Simulation summary

| Crystal | Case | Method | Remark | Result |
|---|---|---|---|---|
| a single Ru adatom on Cu(111) with a quarter monolayer of Cl | - | RPBE | the same calculation in r2SCAN+rVV10 missed its lab check on metal adatoms; the adatom is metastable, as it's lower once it enters or rearranges the surface; the added element's arrangement is assumed | E_ads (vs. isolated atom, negative = bound) -3.816 eV |
| amorphous indium gallium zinc oxide with an atomic ratio of In:Ga:Zn = 1:1:2 | Zn atom (bonded to 5 O at 1.97 to 2.18 Å), defect-free, quenched sample 7 | DFT-r2SCAN | such values missed their lab check; a learned potential made the glass | ⁶⁷Zn C_Q 18.8 MHz; EFG asymmetry parameter η 0.58 |
| GaN(0001) with three Cl for every four top Ga atoms | top Ga atom (originally bonded to 3 N and 2 Cl) carrying 2 acnac (the surface has 2 Cl fewer; acnac = 4-iminopent-2-en-2-olate), 1.05 nm² cell | r²SCAN+rVV10 | a state is an ion pair, not a neutral adsorbed molecule; a state may be metastable; crowded by its periodic images; the polar slab has an unscreened field | Bader charge on Ga 1.90 e; net Bader charge of all ligands -1.06 e; outward relaxation of the Ga atom 4.42 Å; number of bonds anchoring the gallium atom to the surface that remain 0 |
| Si(001)-(2×1):H surface with SB steps of the rebonded type, bare only at the reaction site | reaction Ge2H6(g) → Ge2H5* + H* (dissociative adsorption) at the two atoms of the upper terrace's last dimer (bare Si and bare Si), 4.73 nm² cell | HSE06-D3(BJ)//r²SCAN+rVV10 | r2SCAN+rVV10 missed its lab check on barriers | activation energy with respect to the adsorbed reactant 0.15 eV; E_TS relative to separated reactants -0.38 eV; reverse activation energy 2.34 eV; energetic span δE, max(E_j − E_i) with state j after state i 0.15 eV |
| O vacancy with added H and F near the interface of GeO2 on Ge(001) | 0.4 Å into the amorphous GeO2 from interface 1 | DFT-HSE06 | one site in one model | integrated spin density in charge state +1 1 μB; largest local magnetic moment by Hirshfeld analysis, on Ge, charge state +1 0.46 μB |
| reaction Ti(CH3CH(CH3)O)4* → Ti(CH3CH(CH3)O)3(CH3C(CH3)O)* + H* on Si-terminated C54-TiSi2(111) precovered with 13.2 H per nm² | 1.82 nm² cell | harmonic transition-state theory on r²SCAN+rVV10//rev-vdW-DF2 | the same calculation in rev-vdW-DF2 missed its lab check on clean surfaces' barriers; the surface itself rearranges; the layer has a lower arrangement that the search missed; the layer rearranges into a higher form than its reference, and a lower one may exist; the search may have missed a lower arrangement of the layer; may include a further rebuilding of the surface; may be too fast, as any rise to the separated fragments isn't counted | log10 of the forward rate coefficient in s⁻¹ at 200 °C -4.1; log10 of the forward rate coefficient in s⁻¹ at 300 °C -1.0; log10 of the forward rate coefficient in s⁻¹ at 400 °C 1.2 |
| uncovered (110) face of molybdenum | band of the symmetric C-H stretch of CH3 bonded to three Mo (one mode per cell) at the reacting site after the step OMe* → O* + CH3* (earlier: OMe is adsorbed alone), 1.1 nm² cell | DFT-PBEsol | the product may have lower forms | mean length of the bonds involved in the stretch 1.143 Å |
| cleavage of Si2H6* to 2 SiH3* on Si-terminated tetragonal MoSi2(112) at 4.8 nm⁻² Cl precoverage | 1.24 nm² cell | optB88-vdW//rev-vdW-DF2 | not checked against measurements; the surface itself rearranges; the layer rearranges into a higher form than its reference, and a lower one may exist | reaction energy with each species adsorbed separately -0.43 eV |
| H2 adsorbed on CH2CHCH2-precovered Ru(0001) with 2.9 CH2CHCH2 per nm² | 1.02 nm² cell | optB88-vdW//rev-vdW-DF2 | the same calculation in rev-vdW-DF2 missed its lab check on clean surfaces | E_ads (negative if bound) -0.34 eV |
| GaAs(110) with OH and H coadsorbed one per site on all first-layer Ga and As atoms respectively | band of the bend of OH bonded to Ga (the higher in wavenumber of 2 such; one mode per cell) at the reacting site after the step O-H* + SiMe3(NMe2) → O-SiMe3* + HNMe2, 1.4 nm² cell | DFT-PBEsol | not checked against measurements; the product may have lower forms; rough, from few k-points | I_IR per cell (in-plane, x + y) 190 km/mol |
| hydroxylated monoclinic ZrO2(001) surface (7.5 bridging OH/nm²) | surface O atom (bonded to 2 Zr, and to Ta of the adsorbate; 0.6 Å below the adsorbate-free surface's top heavy atom; one of 2 alike) beside the adsorbed product of the step O-H* + Ta(NtBu)(NEt2)3 → O-Ta(NtBu)(NEt2)2* + HNEt2, coverage 0.93 per nm² | r²SCAN+rVV10 | the product may have lower forms | O-Zr bond length (min) 2.05 Å; distance from O to its farthest bonded Zr neighbor 2.14 Å; O–Ta bond length to the adsorbate 2.15 Å |
| AlN(10-10), with one OH on each top Al and one H on each top N | band of the rock of CH3 bonded to N (the 2nd highest in wavenumber of 3 such; 3 modes per cell) at the reacting site after the step O-H* + Hf(NMe2)4 → O-Hf(NMe2)3* + HNMe2, 0.9 nm² cell | DFT-PBEsol | not checked against measurements; the product may have lower forms | IR intensity per cell with the field normal to the surface 3.1 km/mol |
| NH2/NH-terminated amorphous Si3N4 after structural rearrangement | one impact of a neutral 5 eV Cl atom, incident along the normal, aimed at a point 0.1 Å from the highest Si atom, on a line that passes 0.60 Å from H 0.7 Å above the top and 0.66 Å from N at the top, slab at 0 K | r²SCAN molecular dynamics | not checked against measurements; one trajectory, not a mean; a learned potential made the glass | relaxed depth of the Cl that stays below the host's highest atom, negative above it 0.1 Å; post-relaxation number of broken bonds between the remaining slab atoms 1; post-relaxation number of new bonds between the remaining slab atoms 0.00 |
| dissociation of adsorbed SiH3N(CH3)2 into adsorbed N(CH3)2 and SiH3 on the Si-terminated CoSi2(111) surface precovered with 16.1 silicon atoms per nm² | 1.12 nm² cell | harmonic transition-state theory on RPBE//rev-vdW-DF2 | may be too fast, as any rise to the separated fragments isn't counted; the reactant is unbound in this method, so this means little | log10 of the forward rate coefficient in s⁻¹ at 200 °C 9.2; log10 of the forward rate coefficient in s⁻¹ at 300 °C 9.8; log10 of the forward rate coefficient in s⁻¹ at 400 °C 10.2 |
| reconstructed clean monoclinic HfO2(001) after O → 2 F replacement at a density of 0.9 per nm² | recoil ejection of HfF from the surface, kick along the outward normal to the group HfF as a whole with ligands that it shared with its neighbours, which has 6 Hf-O and 1 F-Hf bonds to the surface and whose Hf lies 1.42 Å below the highest atom, 1.06 nm² cell at 0 K | PBEsol on r²SCAN geometries | not checked against measurements | energy cost of removing a neutral HfF group with both fragment and surface held rigid 23.06 eV |
| polar o-Hf0.5Zr0.5O2 co-doped on the cation sublattice with Ba (6.25%) and Nb (12.5%) | stress-free, one quasi-random Hf13Zr13Nb4Ba2O64 cell | DFT (LDA) | not checked against measurements | lattice constant a 5.230 Å; b 5.034 Å; lattice parameter c 5.035 Å |
| amorphous InGaZnO4 | reaction Ga-O + NH3 → Ga-NH2 + H-O of one molecule with one Ga-O bond, at one 2 Å bond picked for a low transition state, with the attacked Ga bonded to 5 O, and the leaving O to 2 Ga and 2 In at angles of 93°, 100° and 121° to the bond | r²SCAN+rVV10 | a learned potential made the glass | calculated Γ-point band gap of the cell before the molecule is introduced 1.43 eV; calculated band gap E_g of the simulation cell (Γ point, pre-reactive complex) 1.51 eV |
| monoclinic (P21/c) HfO2 with Si on 3.12% of the cation sites and Ce on 3.12% of the cation sites | stress-free, one quasi-random Hf30SiCeO64 cell | r²SCAN+rVV10 | not checked against measurements | polycrystalline bulk modulus in the Hill approximation 207 GPa; Hill-averaged shear modulus 91 GPa |
| cubic indium(III) oxide | (H_i + Zn_In) complex, on the In site with 6 O neighbours at a mean 2.19 Å, net spin 1 μB at charge +1 and 0 μB at charge 0, in a metastable form at charge 0 | DFT-HSE06 | from an extrapolated curve; such values missed their lab check | Franck–Condon energy E_FC in final charge state +1, from the ground-state geometry of initial charge state 0 0.73 eV; S (q = +1, from the q = 0 geometry) 24 |
| α-cristobalite SiO2(101) surface with 4.9 single silanol groups per nm² | band of the O-H stretch of OH bonded to Hf (the 3rd highest in wavenumber of 3 such; one mode per cell) at the reacting site before the step Hf-O-H* + Hf(NMe2)4 → Hf-O-Hf(NMe2)3* + HNMe2 (earlier: HfCl4 binds at O-H and loses Cl as HCl, then H2O replaces the grafted group's Cl with OH, releasing HCl (three times)), 1.6 nm² cell | r²SCAN+rVV10 | - | mean length of the bonds involved in the stretch 0.962 Å; bond-parallel Cartesian force constant k_∥ between the two bonded atoms 49.6 eV/Å² |
| SiO2 on Si0.5Ge0.5(001) strained to Si | Si dangling bond (backed by two Si and one Ge, a model of the Pb1 centre) near the interface, 1.0 Å into the Si0.5Ge0.5 from interface 1, total charge 0, reaction: Si• + H2O → Si-OH + H | HISS | one path at one site in one model; the bonds that change differ from those named; the released atom ends up bonded, not free; an end point may not be fully relaxed; the products have a lower arrangement; the end differs between HSE06 and r2SCAN; not checked against measurements | reverse activation energy 1.39 eV; energy change of the reaction (products minus reactants) 0.52 eV |
| InP (indium phosphide) | Cl_P center, neutral, Cl relaxed off the site, like an interstitial beside a vacancy, 1e20 defects/cm³ | HSE06 (partly with r²SCAN force constants) + T-matrix and Boltzmann transport | the same calculation in r2SCAN missed its lab check; rough, as an atom is too loosely held to be harmonic | phonon thermal conductivity at 200 K 18.0 W/m·K; phonon thermal conductivity at 400 K 11.8 W/m·K; phonon thermal conductivity at 600 K 8.96 W/m·K |
| bare β-Ga2O3(010) | surface Ga atom (bonded to 3 O, and to O of the adsorbate; 0.1 Å below the adsorbate-free surface's top heavy atom) beside intact adsorbed EtOH, coverage 0.73 per nm² | HSE06 ΔSCF on r²SCAN+rVV10 geometries | its lab check passed, but had no case like this; the surface is metastable, as it has a lower form | ΔBE(Ga 2p3/2) vs. the substrate peak -0.18 eV |
| aqueous-phase oxidation of GeHF2-SiH3 (a model cluster for SiGe) with H2O2 at the Ge-Si bond | 3 further explicit waters, etchant at 1 mol/L, multistep oxidation | LC-ωPBE-D3(BJ)/SMD//B3LYP-D4 | this method missed its lab check | Gibbs energy of the third transition state relative to the separated reactants (Ge-O forms, O-O breaks and 2 H transfers, 25 °C) 109.3 kJ/mol |